## Mg2ZnCdO4 [C2/m, #12], constrained to the Mg2ZnGeO4 lattice
HSE06 hybrid DFT results
calculated E_gap: 3.49 eV

## Fe6In2SnPb3 [Imm2, #44]
r2SCAN meta-GGA results
remark: not the ground state
near-Fermi-level density of states (DOS, window half-width ≈ 0.4 eV): 0.551 states/eV per atom
spin polarisation of the electronic states near the Fermi level: -28.20 %
largest atomic spin magnetic moment: 2.737 μB

## MnNi5Ga4 [P4/mmm, #123], under 5 GPa pressure
r2SCAN meta-GGA results
V/N: 11.7 A^3/atom

## Fe4CoPt3B4 [Amm2, #38]
SOGGA results
near-Fermi-level density of states (DOS, window half-width ≈ 0.4 eV): 0.701 states/eV per atom
spin polarisation of the electronic states near the Fermi level: -42.43 %
largest atomic spin magnetic moment: 2.661 μB